DFT results

the gas-phase DEA reaction TaCl₄I + e⁻ → TaCl₃I⁻ + Cl was studied in CCSD(T)//ωB97X-D3(BJ) (remark: not checked against measurements), where its thermochemical threshold energy at 0 K equals 1.54 eV.
the gas-phase dissociative ionization e⁻ + YEtCl2 → YEtCl + Cl⁺ + 2 e⁻ was studied in B2GP-PLYP-D3(BJ)//ωB97X-D3(BJ) (remark: not checked against measurements), where its thermochemical threshold energy at 0 K equals 18.37 eV.
the gas-phase dissociative ionization e⁻ + ZnMe(nBu) → ZnMe⁺ + nBu + 2 e⁻ was studied in B2GP-PLYP-D3(BJ)//ωB97X-D3(BJ) (remark: not checked against measurements), where its thermochemical threshold energy at 0 K equals 10.11 eV.
the gas-phase dissociative ionization e⁻ + TaCl5(NHMe2) → TaCl5⁺ + HNMe2 + 2 e⁻ was studied in B2GP-PLYP-D3(BJ)//ωB97X-D3(BJ) (remark: not checked against measurements), where its thermochemical threshold energy at 0 K equals 11.67 eV.
Within ωB97M-V//ωB97X-D3(BJ), the gas-phase ion-pair formation e⁻ + SbH2(SiH3) → SbH2⁻ + SiH3⁺ + e⁻ (remark: not checked against measurements) is found to have a thermochemical threshold energy at 0 K of 9.12 eV.
Within r²SCAN-D4//ωB97X-D3(BJ), the gas-phase EI fragmentation pathway TaF₅(OH₂) + e⁻ → [TaF₅]⁺ + H₂O + 2e⁻ (remark: not checked against measurements) is found to have a thermochemical threshold energy at 0 K of 14.21 eV.
the gas-phase ion-pair formation e⁻ + GeMe(SiH3) → Ge(SiH3)⁺ + CH3⁻ + e⁻ was studied in B2GP-PLYP-D3(BJ)//ωB97X-D3(BJ) (remark: not checked against measurements), where its thermochemical threshold energy at 0 K equals 10.14 eV.
the gas-phase ion-pair formation e⁻ + Al(tBu)2 → Al(tBu)⁺ + tBu⁻ + e⁻ was studied in r²SCAN-D4//ωB97X-D3(BJ) (remark: not checked against measurements), where its thermochemical threshold energy at 0 K equals 8.38 eV.
the gas-phase electron-impact dissociative ionization e + RhOI → RhI⁺ + O + 2e was studied in PBE0-D3(BJ)//ωB97X-D3(BJ) (remark: not checked against measurements; includes a large, rough spin-orbit shift; a ground state's spin is unsure), where its thermochemical threshold energy at 0 K equals 11.86 eV.
the ionizing collision of an electron with a free TaFCl₂ molecule producing TaCl₂ + F⁺ + 2e was studied in PBE0-D3(BJ)//ωB97X-D3(BJ) (remark: not checked against measurements; a ground state's spin is unsure), where its thermochemical threshold energy at 0 K equals 23.67 eV.
the gas-phase EI fragmentation pathway GeF(OH)₂ + e⁻ → [GeF(OH)]⁺ + OH + 2e⁻ was studied in CCSD(T)//ωB97X-D3(BJ) (remark: not checked against measurements), where its thermochemical threshold energy at 0 K equals 12.63 eV.
the gas-phase dissociative electron attachment e⁻ + ReO3Cl → ReO3⁻ + Cl was studied in CCSD(T)//ωB97X-D3(BJ) (remark: not checked against measurements; some of this molecule's thresholds have a large triples correction), where its thermochemical threshold energy at 0 K equals 0.65 eV.
the gas-phase dissociative electron attachment e⁻ + CF3OCF=CF2 → CF2CFO⁻ + CF3 (parent molecule: perfluoro(methyl vinyl ether)) was studied in r²SCAN-D4//ωB97X-D3(BJ) (remark: not checked against measurements), where its thermochemical threshold energy at 0 K equals 0.07 eV.
F⁻ formation via the gas-phase ion-pair process CF + e → F⁻ + C⁺ + e was studied in r²SCAN-D4//ωB97X-D3(BJ) (remark: not checked against measurements), where its thermochemical threshold energy at 0 K equals 14.12 eV.
the gas-phase dissociative ionization e⁻ + LaCl2(SMe) → LaCl(SMe) + Cl⁺ + 2 e⁻ was studied in r²SCAN-D4//ωB97X-D3(BJ) (remark: not checked against measurements), where its thermochemical threshold energy at 0 K equals 18.34 eV.
Within ωB97M-V//ωB97X-D3(BJ), the gas-phase dissociative electron attachment e⁻ + ZnMe(OiPr) → ZnMe + OiPr⁻ (remark: not checked against measurements) is found to have a thermochemical threshold energy at 0 K of 2.07 eV.